Calculated properties

compound	symmetry	system	method	remark	result
Pt5Ni3	Cmm2	-	MACE-MPA-0 (machine-learned potential)	-	minimum optical phonon frequency ω_min at the Γ point (imaginary modes negative) 74.45 cm^-1
Hf4Se7Te	Cm	-	DFT (PBEsol)	-	volume 25.3 A^3/atom
ordered Hf0.25Zr0.25Ti0.5O2	P2	under uniaxial strain of +1% in the [010] direction	r2SCAN meta-GGA	-	electron band mass 2.20 mₑ
KGaBr3	R3c	-	DFT (PBE)	-	volumetric mass density 3.641 g cm⁻³; average nearest-neighbor distance ⟨d_NN⟩ 2.875 Å; unit-cell edge length a 7.671 Å; c-axis length 18.71 Å; ⟨d_NN⟩ (Ga site, 6-fold coordination) 2.738 Å
Cs4InVP4	I222	+6.75% shear strain between [010] and [100]	MACE-MPA-0 (machine-learned potential)	-	strain energy 6.942 meV/atom; shear component of the stress tensor 0.934 GPa
ordered MoS1.5Se0.25Te0.25	Pm	-	PBE+D3(BJ)	-	unit-cell edge length a 5.542 Å; unit-cell parameter b 3.205 Å; c-axis length 12.40 Å; volumetric mass density 5.902 g cm⁻³; average nearest-neighbor distance ⟨d_NN⟩ 2.438 Å; lattice parameter β (conventional cell) 90.02 °
Ga2SeS	P3m1	P3m1 order with 0% unlike pairs	PET-OMat-S+D3(BJ) (machine-learned potential)	-	volume 22.9 A^3/atom
Tl3Cu5O4	C2	-	SevenNet-l3i5 (machine-learned potential)	doubtful: it relaxed to a cell whose proportions differ from the given one's by over 8%; without LO-TO splitting	highest phonon wavenumber at q = 0 (without LO–TO splitting) 600 cm^-1